Within PBE0-D3(BJ)/SMD//B3LYP-D4, the aqueous cleavage of the Si-N bond of SiF2-NH in the ring SiF2NH(SiH2NH)2 (a cluster model of silicon nitride) by F⁻ (extra explicit waters: 3, etchant: 1 M, mechanism: associative) (remark: this method missed its lab check) is found to have a G(INT3, adduct) − G(separated reactants) at 25 °C of 11.9 kJ mol⁻¹, a fourth transition-state free energy with respect to infinitely separated reactants (silicon–nitrogen bond cleavage, 25 °C) of 15.9 kJ mol⁻¹ and a G_rel of the product complex (25 °C, reference: infinitely separated reactants) of -34.6 kJ mol⁻¹.
Within r²SCAN-D4/SMD//B3LYP-D4, the aqueous cleavage of the Al-O bond of Al(OH)2(H2O)-OSi(OH)3 (a cluster model of a silicate of Al) by two HF (3 further explicit waters, etchant at 1 mol/L, its parts already together, a path on which the metal first binds the new group) (remark: this method missed its lab check; includes the metal's uptake of water; the metal may hold too few waters; forms with a further bridge, which can be much lower, were left out) is found to have a free energy of intermediate 3 with respect to the isolated reactants at 25 °C (bond not yet cleaved, metal bearing a new group other than water) of -71.2 kJ mol⁻¹, a fourth transition-state free energy with respect to infinitely separated reactants (aluminum–oxygen bond cleavage, 25 °C) of -60.8 kJ mol⁻¹ and a G_rel of the product complex (25 °C, reference: infinitely separated reactants) of -81.7 kJ mol⁻¹.
the reaction in which H2PO4⁻ helps water split the Si–N bond of the silicon nitride model fragment SiF3-NHSiH3 in an aqueous medium (extra explicit waters: 3, etchant: 1 M, mechanism: associative) was studied in PBE0-D3(BJ)/SMD//B3LYP-D4 (remark: this method missed its lab check), where its G(INT3, adduct) − G(separated reactants) at 25 °C equals -27.2 kJ mol⁻¹, its ΔG(INT4) vs. separated reactants (adduct, 25 °C) equals -36.7 kJ mol⁻¹, its relative free energy ΔG of the Si–O bond-breaking transition state TS5 at 25 °C (separated reactants taken as zero) equals 6.8 kJ mol⁻¹, its relative Gibbs energy of intermediate 5 (adduct, 25 °C, separated reactants = 0) equals -17.7 kJ mol⁻¹, its Gibbs energy of the sixth transition state relative to the separated reactants (Si-O forms, 25 °C) equals 3.8 kJ/mol and its Gibbs free energy of intermediate 6 (adduct) relative to the separated reactants at 25 °C equals -21.5 kJ mol⁻¹.
Within PBE0-D3(BJ)/SMD//B3LYP-D4, the bond-cleaving attack of HF, accompanied by H3PO4, on the Si–N bond of the Si3N4 cluster model Si(NHSiH3)3-NH2 in water (3 more waters included explicitly, 1 mol dm⁻³ etchant with its components already associated, proceeds associatively) (remark: this method missed its lab check) is found to have a G(INT3, adduct) − G(separated reactants) at 25 °C of -48.9 kJ mol⁻¹, a fourth transition-state free energy with respect to infinitely separated reactants (silicon–oxygen bond cleavage, 25 °C) of -6.1 kJ mol⁻¹, a ΔG(INT4) vs. separated reactants (adduct, 25 °C) of -53.3 kJ mol⁻¹, a Gibbs energy of the hydrogen-transfer transition state TS5 referenced to infinitely separated reactants at 25 °C of -43.6 kJ mol⁻¹, a relative Gibbs energy of intermediate 5 (adduct, 25 °C, separated reactants = 0) of -40.8 kJ mol⁻¹ and a Gibbs energy of the sixth activated complex (Si-N cleavage) minus the summed Gibbs energies of the isolated reactants at 25 °C of -18.6 kJ mol⁻¹.